formula	symmetry	system	method	result
Ga2SiSe	I-42d	(1 1 0) slab, 4.0 Å film	HISS	calculated smallest direct gap 2.246 eV
4H-RuBaO3	-	bismuth on the ruthenium site, 1 in 8	LDA	density of states within about 0.4 eV of the Fermi level 0.610 states/eV per atom
ZrCr6Ge6	P6/mmm	-	OFR2	density of states within about 0.4 eV of the Fermi level 0.805 states/eV per atom
Sr2AgBi	Fm-3m	(110) surface, 11.2 Å film	r²SCAN	surface energy 0.54 J/m2